Computed values

A C atom (bonded to 2 C, and to 2 Ru of the surface) of intact adsorbed 3-hexyne on Ru(0001) fully covered with fcc-site H (coverage = 0.99/nm2) was studied in r²SCAN ΔSCF on r²SCAN+rVV10 geometries (remark: not checked against measurements; at best metastable, as a reacted form is lower; a bond of the surface opens), where its core-level C 1s binding-energy shift (relative to C bonded to 2 C in gaseous hexyne, after adding the adsorbate-free surface's work function) equals -1.07 eV, its initial-state part of the C 1s shift (relative to C bonded to 2 C in gaseous hexyne, after adding the adsorbate-free surface's work function) equals 2.48 eV and its final-state (screening) part of the C 1s shift (relative to C bonded to 2 C in gaseous hexyne, after adding the adsorbate-free surface's work function) equals -3.55 eV.
A nitrogen–carbon defect pair (N(O)–C(Al)) in α-Al2O3 [#167] (charge -2, atom: C with 1 N at 1.22 Å, part of the defect) was studied in HSE06 ΔSCF on r²SCAN geometries (remark: such values missed their lab check), where its C 1s core-level shift with respect to C_Al in the +1 charge state equals -6.96 eV.
A C atom (bonded to 3 H and C) of intact adsorbed SiMe3(OEt) on amorphous HfO2 with 6.7 OH per nm² (coverage 0.84 per nm²) was studied in r²SCAN ΔSCF on r²SCAN+rVV10 geometries (remark: not checked against measurements; one small patch, and a learned potential made the glass), where its core-level C 1s binding-energy shift (relative to C bonded to 3 H and C in gaseous SiMe3(OEt)) equals -0.76 eV, its initial-state part of the C 1s shift (relative to C bonded to 3 H and C in gaseous SiMe3(OEt)) equals 0.59 eV and its final-state (screening) part of the C 1s shift (relative to C bonded to 3 H and C in gaseous SiMe3(OEt)) equals -1.35 eV.
A C atom (bonded to H, C and S, and to Ti of the surface; one of 2 alike) of intact adsorbed thiophene on bare TiN (100) substrate (coverage = 0.86/nm2) was studied in r²SCAN ΔSCF on r²SCAN+rVV10 geometries (remark: not checked against measurements), where its core-level C 1s binding-energy shift (relative to C bonded to H, C and S in gaseous thiophene, after adding the adsorbate-free surface's work function) equals -3.76 eV, its initial-state part of the C 1s shift (relative to C bonded to H, C and S in gaseous thiophene, after adding the adsorbate-free surface's work function) equals -1.25 eV and its final-state (screening) part of the C 1s shift (relative to C bonded to H, C and S in gaseous thiophene, after adding the adsorbate-free surface's work function) equals -2.51 eV.
Within PBEsol ΔSCF on r²SCAN+rVV10 geometries, a C atom (in C4F5; bonded to 2 F and C) of reacted hexafluorobutadiene (split into C4F5 (on Ni and Si) and F (on Si)) on NiSi(010) (clean surface, Pnma indexing, b = shortest axis) (coverage = 0.89/nm2) (remark: not checked against measurements; the thin slab distorts; the surface is metastable, as it has a lower form; other products may be lower) is found to have a binding-energy shift ΔEB of the C 1s level from that of C bound to 2 F and one C in gaseous C4F6 after addition of the adsorbate-free surface's work function φ of -3.87 eV.
Within HSE06 ΔSCF on r²SCAN+rVV10 geometries, a C atom (in C2H6GaO; bonded to 3 H and C) of the adsorbed product of the step O-GaEt2* + H2O → O-GaEt(OH)* + C2H6 (earlier: GaEt3 binds at O-H and loses Et as C2H6) on hydroxylated wurtzite ZnO(0001), with 5.6 bridging OH per nm² (coverage 0.92 per nm²) (remark: not checked against measurements; the slab has an unscreened polarization field; the product may have lower forms) is found to have a shift in carbon 1s binding energy from that of carbon bonded to 3 H and one C in gaseous triethylgallium (TEG) of -1.78 eV.
A C atom (in a molecule with no bond to the surface; bonded to 4 C) of intact adsorbed dicobalt hexacarbonyl tert-butylacetylene on CH3-terminated amorphous SiO2 (4.1 Si-CH3 nm⁻²) (coverage = 0.69/nm2) was studied in r²SCAN ΔSCF on r²SCAN+rVV10 geometries (remark: not checked against measurements; one small patch, and a learned potential made the glass), where its core-level C 1s binding-energy shift (relative to C bonded to 4 C in gaseous CCTBA) equals -0.97 eV, its initial-state part of the C 1s shift (relative to C bonded to 4 C in gaseous CCTBA) equals -0.44 eV and its final-state (screening) part of the C 1s shift (relative to C bonded to 4 C in gaseous CCTBA) equals -0.53 eV.
Within HSE06 ΔSCF on r²SCAN+rVV10 geometries, a C atom (in C9H21O6Ti; bonded to H, O and 2 C; one of 2 alike) of the adsorbed product of the step O-Ti(OiPr)3* + O3 → O-Ti(OiPr)2(OCMe2-OOOH)* (earlier: Ti(OiPr)4 binds at O-H and loses OiPr as iPrOH) on TiO2(001) (anatase, hydroxylated, terminal OH at 4.7 nm⁻²) (coverage = 0.78/nm2) (remark: not checked against measurements; the real surface's full reconstruction is left out; the product may have lower forms) is found to have a core-level C 1s binding-energy shift (relative to C bonded to H, O and 2 C in gaseous Ti(OiPr)4) of -0.63 eV.
A C atom (in CH3; bonded to 3 H, and to In of the surface) of reacted GaMe3 (split into C2H6Ga (on P) and CH3 (on In)) on bare InP (110) substrate (coverage = 0.68/nm2) was studied in PBEsol ΔSCF on r²SCAN+rVV10 geometries (remark: not checked against measurements; other products may be lower), where its C 1s XPS chemical shift vs. gas-phase Ga(CH3)3 (C bonded to 3 H and Ga) equals -1.68 eV.
Within RPBE ΔSCF on r²SCAN+rVV10 geometries, a C atom (bonded to H and 2 C, and to 2 Ir of the surface; C-C 1.47 to 1.51 Å, C-surface Ir 2.21 to 2.54 Å) of intact adsorbed CoCp2 on bare Ir(111) (coverage 0.98 per nm²) (remark: not checked against measurements; partly dissociated, with a bond stretched by over 18%) is found to have a C 1s binding energy shift relative to C bonded to 4 H in gas-phase CH4, with the work function of the adsorbate-free surface added of -1.19 eV.
Within RPBE ΔSCF on r²SCAN+rVV10 geometries, a C atom (in C2H6Al; bonded to 3 H and Al) of reacted AlHMe2 (split into C2H6Al (on Rh) and H (on Rh)) on pristine Rh(111) (coverage = 1.01/nm2) (remark: not checked against measurements; other products may be lower) is found to have a core-level C 1s binding-energy shift (relative to C bonded to 3 H and Al in gaseous AlHMe2, after adding the adsorbate-free surface's work function) of -1.32 eV.
Within RPBE ΔSCF on r²SCAN+rVV10 geometries, a C atom (bonded to 3 H and N) of intact adsorbed HNEtMe on bare NiAl (110) substrate (coverage = 1.08/nm2) (remark: not checked against measurements; the hole is probably overscreened in this small cell) is found to have a core-level C 1s binding-energy shift (relative to C bonded to 3 H and N in gaseous HNEtMe, after adding the adsorbate-free surface's work function) of -0.62 eV.